We ran PBEsol on the band of the Zn-O stretch of O bonded to Hf and Zn (mixed with the bend of OH bonded to Hf and Si; the lower in wavenumber of 2 such; one mode per cell) at the reacting site after the step Hf-O-H* + ZnEt2 → Hf-O-ZnEt* + C2H6 (earlier: HfCl4 binds at O-H and loses Cl as HCl, then H2O replaces the grafted group's Cl with OH, releasing HCl (three times)) on (101)-oriented alpha-cristobalite SiO$_2$ with 4.9 Q3 Si-OH surface sites per nm² (cell area 1.6 nm²) (remark: such values missed their lab check in r2SCAN+rVV10; another conformer than in r2SCAN+rVV10; the product may have lower forms; less sure, as it couples to atoms that were held) and found that its harmonic wavenumber is 479 cm-1.
We ran PBEsol on the band of the in-plane vibration of H bonded to three Ru (the lower in wavenumber of 2 such; one mode per cell) at the reacting site after the step BH3 → BH2* + H* on bare Ru(0001) (1.0 nm² cell) (remark: such values missed their lab check in r2SCAN+rVV10; the product may have lower forms) and found that its harmonic wavenumber is 730 cm-1.